Computed values

1. orthorhombic CaMoO3: r2SCAN meta-GGA elongation of the equilibrium crystal shape 1, flatness of the equilibrium crystal habit 1.05, fraction of the Wulff shape covered by the predominant {hkl} family 23 %, average surface energy γ_avg of the Wulff particle 1.40 J/m², energy of formation of a 5 nm nanocrystal -2.484 eV per atom, equilibrium morphology sphericity 0.96
2. La3Ru2Ge4 in C2/m: r2SCAN+rVV10 elongation of the equilibrium crystal shape 1.13, flatness of the equilibrium crystal habit 1.045, fraction of the Wulff shape covered by the predominant {hkl} family 19 %, average surface energy γ_avg of the Wulff particle 1.28 J/m², energy of formation of a 5 nm nanocrystal -0.569 eV per atom, equilibrium morphology sphericity 0.94
3. Ba3O in Cmme: r2SCAN meta-GGA elongation of the equilibrium crystal shape 1.26, flatness of the equilibrium crystal habit 1.07, fraction of the Wulff shape covered by the predominant {hkl} family 40 %, average surface energy γ_avg of the Wulff particle 0.259 J/m², energy of formation of a 5 nm nanocrystal -1.261 eV per atom, equilibrium morphology sphericity 0.93
4. Rb2MoAs2O9 in P-1: r2SCAN+rVV10 elongation of the equilibrium crystal shape 1.324, flatness of the equilibrium crystal habit 1.39, fraction of the Wulff shape covered by the predominant {hkl} family 21 %, average surface energy γ_avg of the Wulff particle 0.46 J/m², energy of formation of a 5 nm nanocrystal -1.786 eV per atom, equilibrium morphology sphericity 0.89
5. Sc4C5 in Pbam: r2SCAN meta-GGA elongation of the equilibrium crystal shape 1.21, flatness of the equilibrium crystal habit 1.25, fraction of the Wulff shape covered by the predominant {hkl} family 53 %, average surface energy γ_avg of the Wulff particle 1.339 J/m², energy of formation of a 5 nm nanocrystal -0.400 eV per atom, equilibrium morphology sphericity 0.88
6. Zr3SnC in Cmcm: r2SCAN meta-GGA elongation of the equilibrium crystal shape 1, flatness of the equilibrium crystal habit 1.17, fraction of the Wulff shape covered by the predominant {hkl} family 33.1 %, average surface energy γ_avg of the Wulff particle 1.77 J/m², energy of formation of a 5 nm nanocrystal -0.520 eV per atom, equilibrium morphology sphericity 0.93
7. Rb2Tl2V2O7 in P-3m1: r2SCAN meta-GGA elongation of the equilibrium crystal shape 1, flatness of the equilibrium crystal habit 1.13, fraction of the Wulff shape covered by the predominant {hkl} family 36 %, average surface energy γ_avg of the Wulff particle 0.28 J/m², energy of formation of a 5 nm nanocrystal -2.158 eV per atom, equilibrium morphology sphericity 0.906
8. YZr3N4 in Pm-3m: r2SCAN meta-GGA elongation of the equilibrium crystal shape 1, flatness of the equilibrium crystal habit 1, fraction of the Wulff shape covered by the predominant {hkl} family 100 %, average surface energy γ_avg of the Wulff particle 1.368 J/m², energy of formation of a 5 nm nanocrystal -1.752 eV per atom, equilibrium morphology sphericity 0.81
9. La6Rh3Te in P21/m: r2SCAN+rVV10 elongation of the equilibrium crystal shape 1.13, flatness of the equilibrium crystal habit 1.265, average surface energy γ_avg of the Wulff particle 0.83 J/m², energy of formation of a 5 nm nanocrystal -0.647 eV per atom, equilibrium morphology sphericity 0.92
10. Sr2ThO4 in Pbam: r2SCAN meta-GGA elongation of the equilibrium crystal shape 1.004, flatness of the equilibrium crystal habit 1.04, fraction of the Wulff shape covered by the predominant {hkl} family 33 %, average surface energy γ_avg of the Wulff particle 0.95 J/m², energy of formation of a 5 nm nanocrystal -3.340 eV per atom, equilibrium morphology sphericity 0.93
11. ScTiN in Pnma: r2SCAN meta-GGA elongation of the equilibrium crystal shape 1.02, flatness of the equilibrium crystal habit 1.133, fraction of the Wulff shape covered by the predominant {hkl} family 27 %, average surface energy γ_avg of the Wulff particle 1.75 J/m², energy of formation of a 5 nm nanocrystal -1.161 eV per atom, equilibrium morphology sphericity 0.94
12. orthorhombic Fe3B in Pnma: r2SCAN meta-GGA elongation of the equilibrium crystal shape 1.022, flatness of the equilibrium crystal habit 1.02, average surface energy γ_avg of the Wulff particle 2.68 J/m², energy of formation of a 5 nm nanocrystal 0.046 eV per atom, equilibrium morphology sphericity 0.97
13. Rh2FeSn in I4/mmm: r2SCAN meta-GGA elongation of the equilibrium crystal shape 1, flatness of the equilibrium crystal habit 1.06, average surface energy γ_avg of the Wulff particle 1.53 J/m², energy of formation of a 5 nm nanocrystal -0.192 eV per atom, equilibrium morphology sphericity 0.90
14. Li3CeBi2 in P-3m1: r2SCAN+rVV10 elongation of the equilibrium crystal shape 1, flatness of the equilibrium crystal habit 1.19, fraction of the Wulff shape covered by the predominant {hkl} family 72 %, average surface energy γ_avg of the Wulff particle 0.631 J/m², energy of formation of a 5 nm nanocrystal -0.699 eV per atom, equilibrium morphology sphericity 0.86
15. Ta3Cu2N in P4132: r2SCAN meta-GGA elongation of the equilibrium crystal shape 1, flatness of the equilibrium crystal habit 1, average surface energy γ_avg of the Wulff particle 2.62 J/m², energy of formation of a 5 nm nanocrystal -0.215 eV per atom, equilibrium morphology sphericity 0.98
16. HgWO4 in C2/c: r2SCAN+rVV10 elongation of the equilibrium crystal shape 1.58, flatness of the equilibrium crystal habit 1.011, fraction of the Wulff shape covered by the predominant {hkl} family 43 %, average surface energy γ_avg of the Wulff particle 0.67 J/m², energy of formation of a 5 nm nanocrystal -1.664 eV per atom, equilibrium morphology sphericity 0.89